HSE06 predicts that monoclinic (P21/c) Hf0.75Zr0.25O2 with Y on 12.5% of the cation sites and compensating vacancies on 3.12% of the O sites (stress-free, one quasi-random Hf21Zr7Y4O62 cell) has a mean static permittivity (at fixed strain) of 17.3, a lowest principal static permittivity (at fixed strain) of 15.2, a middle principal static permittivity (at fixed strain) of 17.6 and a highest principal static permittivity (at fixed strain) of 19.1.
r2SCAN predicts that an O vacancy near the amorphous SiO<sub>2</sub>/β-Ga<sub>2</sub>O<sub>3</sub>(-201) interface (1.7 Å from interface 1 on the β-Ga<sub>2</sub>O<sub>3</sub> side, 3-fold Ga-coordinated site) (remark: one site in one model; a nearby site is lower; a lower state of another sort isn't counted; not converged with the cell's size; the same calculation in HSE06 missed its lab check) has an effective correlation energy U (charge +1) of -0.23 eV.
rev-vdW-DF2 gives the band of the bend of OH bonded to Ti (mixed with the torsion of OH bonded to Ti; the highest in wavenumber of 4 such; 2 modes per cell) on hydroxylated anatase TiO<sub>2</sub>(001) with 4.7 terminal OH groups per nm² (cell area 1.3 nm²) (remark: not checked against measurements; the real surface's full reconstruction is left out) an infrared intensity (per cell, field normal to the surface) of 87 km/mol.
HSE06 on r²SCAN+rVV10 geometries gives polar orthorhombic (Pca21) Hf0.5Zr0.5O2 with Se on 6.25% of the anion sites (stress-free, one quasi-random Hf16Zr16O60Se4 cell, uniform polarization reversal with the polar and spacer layers swapping roles) a computed band gap (at the transition state) of 2.59 eV.
rev-vdW-DF2 with HSE06 band edges gives the Ba<sub>B</sub> defect in Al<sub>7</sub>BN<sub>8</sub> [Cm] (ordered alloy, chemical potentials referenced to the elemental phases) (remark: not converged with the cell's size; not checked against measurements) a formation energy with Fermi level in mid gap of 2.00 eV and a most stable charge with Fermi level in mid gap of -1 e.
HISS + one-dimensional multiphonon theory with HSE06 coupling gives the (S<sub>O</sub>–V<sub>Ga</sub>) defect complex in β-gallium sesquioxide (Ga site with 4 O neighbours at a mean 1.84 Å and O site with 3 Ga neighbours at a mean 1.91 Å, magnetic moment 1 μ_B at q = -2 and 0 μ_B at q = -3) (remark: one charge is never the lowest (negative U); such values missed their lab check badly, and real capture can be far faster) a direct multiphonon capture cross-section at 300 K (electron capture at charge -2) of 2.1e-20 cm².
PBE0-D3(BJ)//ωB97X-D3(BJ) gives the gas-phase dissociative electron attachment e⁻ + VEt3(OH) → VEt3⁻ (rearranged) + OH (remark: not checked against measurements) a thermochemical threshold energy at 0 K of 3.43 eV.
r²SCAN+rVV10//rev-vdW-DF2 gives the reaction Al(C2H5)I2* → Al(C2H5)I* + I* on Al/Cu-terminated η2-CuAl(001) (axes b < c < a) (remark: this method puts whole depositions too far uphill) a reaction energy (each species adsorbed separately) of 0.23 eV.